Calculated properties

Formula & Space group & Case & Functional & Result \\
\hline
YMn2AsN & Cmcm & - & r2SCAN meta-GGA & density ρ 6.35 g/cm3; energy relative to competing phases 41 meV/atom; E$_{coh}$ 4.63 eV atom⁻¹; electronic density of states at the Fermi level N(E$_{F}$) 0.40 per eV per atom \\
SmPd3Tl5 & Amm2 & - & r2SCAN meta-GGA & formation energy -0.3 eV atom⁻¹ \\
ilmenite NaBiO$_{3}$ & - & - & HSE06 hybrid DFT & computed smallest direct band-gap energy E$_{g}$,dir 2.77 eV \\
monoclinic Li$_{5}$AlSe$_{4}$ & P2$_{1}$/m & - & DFT (PBE) & formation energy -1.2 eV atom⁻¹ \\
B2 TiBe & - & - & the learned potential PET-OMATPES (at r²SCAN+rVV10's structures) & energy of formation ΔE$_{f}$ from a machine-learned interatomic potential -0.173 eV atom⁻¹; MLIP-predicted E(compound) − E(mixture of competing compositions) 23 meV/atom; pressure predicted by a machine-learning interatomic potential for the DFT-relaxed cell 0.8 GPa \\
MnFeP2O7 & Pc & - & r²SCAN+U & density ρ 2.50 g/cm3 \\
orthorhombic BaCuScTe$_{3}$ & Cmcm & - & HSE06 hybrid DFT & formation energy -1.4 eV atom⁻¹ \\
orthorhombic AgMgRhBr$_{6}$ & Fdd2 & - & r²SCAN+rVV10 & density ρ 5.01 g/cm3; energy relative to competing phases 44 meV/atom; E$_{coh}$ 3.06 eV atom⁻¹ \\
monoclinic LaGdFeSi$_{2}$ & C2/m & - & DFT (PBE) & cell volume per atom 20 Å³/atom \\
rhombohedral Mg$_{2}$AlB$_{2}$ & R-3m & - & r2SCAN meta-GGA & bulk elastic modulus 95 GPa \\
monoclinic ordered RbAcSe$_{0.5}$S$_{1.5}$ & Pm & gap: G0W0, wavelength: 589, thickness: 500 & an independent-particle absorption spectrum (r²SCAN+rVV10, shifted to G0W0's gap) & Abbe value 23.1 \\
ZrNBr & P213 & - & r²SCAN+rVV10 & formation energy -1.6 eV atom⁻¹ \\
rhombohedral CoPtF$_{6}$ & R-3 & - & r²SCAN+U fit to orders & magnon bandwidth from energy mapping 3 meV; Curie-Weiss temperature from energy mapping 11 K; spin stiffness D (fit to magnetic orderings) 13 meV Å² \\
monoclinic Cd$_{2}$AuGaO$_{4}$ & C2/m & - & r2SCAN meta-GGA & net spin moment 0.0 Bohr magnetons per atom \\
trigonal Ti$_{2}$CoCu & P3m1 & - & r2SCAN meta-GGA & net spin moment 0.0 Bohr magnetons per atom \\
triclinic Mg$_{8}$O$_{7}$(OH)$_{2}$ & P-1 & - & r²SCAN+rVV10 & formation energy -2.7 eV atom⁻¹ \\